DFT results

CrHfTaC3 (Imm2) was studied in optPBE-vdW, where its density of states within about 0.4 eV of the Fermi level equals 0.436 states/eV per atom, its spin polarisation near the Fermi level equals 38.33 % and its largest spin moment on one atom equals 1.976 μB. Within DFT (LDA), ordered Zr4CuAs0.5P0.5 (P422) (1/1 superlattice) (remark: doubtful: it includes the strain energy of another functional's geometry) is found to have a formation energy of -0.55 eV/atom. Within SOGGA, Ti2GaN (P63/mmc) is found to have a volume of 12.6 Å³/atom. Co4NbMn (Pmma) (2/2 superlattice) was studied in DFT-PBEsol, where its density of states within about 0.4 eV of the Fermi level equals 1.415 states/eV per atom, its spin polarisation near the Fermi level equals -20.74 % and its largest spin moment on one atom equals 3.034 μB. FeMnWMoV4 (Pm) (2/2 superlattice) was studied in DFT-PBEsol, where its mean distance from Mo to its 14 nearest neighbours equals 2.751 Å and its mean distance from W to its 14 nearest neighbours equals 2.759 Å. Within SevenNet-l3i5 (machine-learned potential), Au4TiCu (Amm2) (1 + 1 superlattice) is found to have a formation energy of -0.19 eV/atom. Co2HfSiGe (I4mm) (3 + 3 superlattice) was studied in DFT-r2SCAN, where its density of states within about 0.4 eV of the Fermi level equals 0.535 states/eV per atom. Within rev-vdW-DF2, Al2B2N3Sb (R3m) is found to have a volume of 11.3 Å³/atom. GdYRu2Pd2 (Pmma) (2 + 2 superlattice) was studied in PET-OMat-S (machine-learned potential), where its volume equals 18.5 Å³/atom. Within PET-OMat-S (machine-learned potential), NaCuBrI (P3m1) is found to have a formation energy of -0.89 eV/atom. BaKSb (P63/mmc) was studied in DFT-r2SCAN, where its elastic constant C33 equals 44.59 GPa, its elastic constant C44 equals 16.98 GPa, its Poisson's ratio (Hill average) equals 0.262, its longitudinal speed of sound in a polycrystal equals 3.187 km/s, its transverse speed of sound in a polycrystal equals 1.811 km/s and its elastic Debye temperature equals 176.6 K. RhNiCs2S4 (P2/c) (2/2 superlattice) was studied in PET-OMat-S (machine-learned potential), where its bulk modulus equals 56 GPa.